- triclinic GaPO₃S (#1): DFT (r2SCAN) rms displacement at 298 K (O, a) 0.110 Å, rms displacement at 298 K (O, b) 0.110 Å, rms displacement at 298 K (O, c) 0.119 Å, rms displacement at 298 K (S, a) 0.099 Å, rms displacement at 298 K (S, b) 0.182 Å, rms displacement at 298 K (S, c) 0.145 Å
- orthorhombic AuInGeS₃ (#63), electrons: HSE06 with spin–orbit coupling Seebeck coefficient at 300 K (doping 1e+21 per cm³) -47 μV/K
- tetragonal Nb₂AuAl (#123), 197Au Mössbauer spectrum: DFT (r2SCAN) quadrupole splitting (Au) -2.47 mm/s, field gradient Vzz (Au) -23.3 ×10²¹ V/m², field gradient's asymmetry (Au) 0.00
- hexagonal BaAl(BO₃)F₂ (#176), electrons: r²SCAN with spin–orbit coupling highest power factor over relaxation time (with a coefficient of at least 100 microvolt per K, 600 K) 13 ×10¹⁰ W/(m K² s)
- triclinic KF₅ (#2): DFT (r2SCAN) energy of formation -1.03 eV per atom
- Ba5P2O (Pnma): r²SCAN+rVV10 energy above hull 53 meV/atom
- platinum(001)/α-cristobalite-type silica(001) interface: r²SCAN+rVV10 (remark: this method failed a lab check: a work of adhesion's change between two substrates) work of separation 0.51 J/m², work of adhesion (at most twice the metal's surface energy) 0.51 J/m², contact angle 143 degrees
- Li8Nb2O9 (P-1), Gd on Li's site, site 2i at 0.29 0.63 0.05, in the growth that favours it most: r²SCAN with HSE06 band edges (remark: further charges may be stable) formation energy with Fermi level at valence band top (charge +2) -5.99 eV, formation energy with Fermi level at valence band top (charge +1) -1.84 eV, formation energy with Fermi level at valence band top (charge 0) 2.58 eV
- tetragonal Cs₃CdBr₅ (#140), electrons: HSE06 with spin–orbit coupling Seebeck coefficient at 900 K (doping 1e+21 per cm³) -22 μV/K
- monoclinic Ba₅Ta₂O₉(O₂) (#15), electrons: HSE06 with spin–orbit coupling highest power factor over relaxation time (300 K) 6.6 ×10¹⁰ W/(m K² s), highest power factor over relaxation time (600 K) 13 ×10¹⁰ W/(m K² s), highest power factor over relaxation time (900 K) 19 ×10¹⁰ W/(m K² s)
- Mn2TiSe4 (Cm): DFT (r2SCAN) rms displacement at 298 K (Se, a) 0.096 Å, rms displacement at 298 K (Se, b) 0.091 Å, rms displacement at 298 K (Se, c) 0.092 Å
- KV(SO4)2 (C2/m), at 300 K: r²SCAN+U lattice thermal conductivity within one 100 nm grain (a) 1.9 W/(m K), lattice thermal conductivity within one 100 nm grain (b) 2.9 W/(m K), lattice thermal conductivity within one 100 nm grain (c) 0.77 W/(m K)
- monoclinic Ce₅Ta₂O₁₂ (#12): r²SCAN+U shifted to the HSE06 gap refractive index at 589 nm 1.70
- triclinic NbV₃(PO₄)₆ (#1): r²SCAN+U shifted to the HSE06 gap direct absorption at 589 nm 4.7 per μm
- NiCr11S16 (C2/m): hybrid DFT (HSE06) computed band gap 0.19 eV
- hexagonal ordered RbZnAs₀.₅P₀.₅ (#187), C(P) defect: hybrid DFT (HSE06) (remark: further charges may be stable) transition level above valence band (0/-1) 0.15 eV, transition level below conduction band (0/-1) 1.03 eV
- orthorhombic CuCoPtS₄ (#74): GW (G₀W₀@r²SCAN) computed least direct gap 1.29 eV, computed least direct gap with spin-orbit coupling 1.30 eV
- monoclinic Y₄MgSe₇ (#8): HSE06 with spin–orbit coupling undoped Seebeck coefficient with scattering by density of states (600 K) -69 μV/K
- Y2WO6 (P212121), W on Y's site, site 4a at 0.02 0.1 0.47: r²SCAN with HSE06 band edges transition level above valence band (0/-1) 4.31 eV, transition level below conduction band (0/-1) 0.68 eV, transition level above valence band (-1/-2) 4.37 eV, transition level below conduction band (-1/-2) 0.62 eV, transition level above valence band (-2/-3) 4.55 eV, transition level below conduction band (-2/-3) 0.43 eV
- tetragonal perovskite BaTiO₃, Naᵢ defect: r²SCAN with HSE06 band edges (remark: By its imaginary polar vibration the perfect crystal would distort at 0 K, and these numbers are for the undistorted form) transition level above valence band (+1/0) 3.31 eV
- tetragonal V₂RhPt₉ (#123): DFT (r2SCAN) Curie Weiss temperature 291 K
- clinopyroxene MgGeO3 (C2/c), Fe on Mg's site, site 4e at 0 0.09 0.25: r²SCAN with HSE06 band edges transition level above valence band (+2/+1) 0.03 eV, transition level below conduction band (+2/+1) 4.56 eV
- FePd2Se6 (C2/m): r²SCAN+rVV10 field gradient Vzz (Fe) -9.53 ×10²¹ V/m², field gradient's asymmetry (Fe) 0.73
- Hf2Mn2Al (P4/mbm): r²SCAN with spin–orbit coupling orbital moments (spins along c, Hf) -0.029 μB, orbital moments (spins along c, Mn) -0.008 μB, orbital moments (spins along c, Al) -0.010 μB, orbital moments (spins along a, Hf) -0.023 μB, orbital moments (spins along a, Al) -0.003 μB